DFT results

TaTiAl8 (space group P2/m) was studied in WC (remark: doubtful: it includes the strain energy of another functional's geometry), where its energy of mixing from TiAl4 and TaAl4 in the R-3m structure equals -3.307 meV/atom.